Simulation summary

- CsSrF3 (space group Fd-3m): r²SCAN density 3.89 g/cm³, cohesive energy 4.62 eV/atom
- AlB4O6N (space group P63mc): HSE06 calculated least direct gap 9.74 eV
- Nb2S2F (space group I4/mmm): PBE density 5.76 g/cm³, energy above competing phases 181 meV/atom, cohesive energy 5.65 eV/atom, states at Fermi level 0.49 per eV per atom
- LiAu(OH)2 (space group Pccm): optB86b-vdW formation energy -1.04 eV per atom
- Ce2MgSn4Bi (space group I4/mmm): r²SCAN formation energy -0.53 eV per atom
- Bi2TaO5F (space group Cm): HSE06 calculated band gap 3.40 eV
- (AsClF2)(AsCl2F) (space group P1): r2SCAN+rVV10 formation energy -1.56 eV per atom
- Cs2Hg5Br2Cl10 (space group C2/m): HSE06 calculated least direct gap 3.50 eV
- ZrTl3 (space group Pm-3m): r²SCAN formation energy 0.06 eV per atom
- Na5Cr2Nb3O10 (space group P-6m2): r²SCAN magnetic moment 0.00 μB per atom
- KSrWMoO6 (space group F-43m): r2SCAN+U calculated least direct gap 1.60 eV
- Na2CoP2O7 (space group P42/mnm): r²SCAN magnetic moment 0.00 μB per atom
- CuScTi2S6 (space group P-31m): r2SCAN+rVV10 calculated least direct gap 0.60 eV
- Nb5B2P (space group I4/mcm): r²SCAN density 7.74 g/cm³, cohesive energy 6.84 eV/atom, states at Fermi level 0.214 per eV per atom
- Ti2SnS5 (space group C2/m): r2SCAN+rVV10 volume 21.8 Å³ per atom
- RbTaF6 (space group Fm-3m): r2SCAN0 magnetic moment 0.00 μB per atom
- RbSrF3 (space group Pm-3m): r²SCAN calculated band gap 6.56 eV
- Li2MgC (space group Fm-3m): r2SCAN+rVV10 shear modulus 20 GPa, Young's modulus 55 GPa
- Ni2WSi (space group P3m1): r²SCAN volume 11.8 Å³ per atom
- K2As3 (space group Fmmm): PBE calculated least direct gap 0.43 eV
- PbNb(BF4)F6 (space group P1): r2SCAN+rVV10 volume 13.8 Å³ per atom
- CaCuSi (space group P-6m2): r²SCAN density 3.64 g/cm³, cohesive energy 3.97 eV/atom, states at Fermi level 0.46 per eV per atom
- GaAsO4 (space group P-421m): r2SCAN+rVV10 magnetic moment 0.00 μB per atom
- Co2PtO6 (space group P-31m), double counting: following, kelvin: 600: PBEsol+DMFT at 600 K magnetic ions' share of the states at the poorer edge of that gap 0.0 %
- Co4Mn11O24 (space group Pmn21): r2SCAN+U density 5.06 g/cm³, energy above competing phases -2 meV/atom
- CsMoTeO6 (space group Imma): PBE formation energy -1.57 eV per atom
- LaNbN3 (space group R-3c): r²SCAN largest atomic moment 0.32 μB, magnetisation 0.17 T, size of the spin polarisation at Fermi level 79 %, lead of parallel spins over the best other order 10 meV per magnetic atom
- KNiCoF6 (space group P4/nmm): r2SCAN+U magnetic moment 0.00 μB per atom
- YZnGe (space group P-62m): PBE formation energy -0.59 eV per atom
- La3CBi (space group Pm-3m): r²SCAN magnetic moment 0.00 μB per atom
- RbSc(CN2)2 (space group R-3m): HSE06 calculated band gap 3.41 eV
- NbCl (space group P63/m): r2SCAN+rVV10 calculated band gap 0.00 eV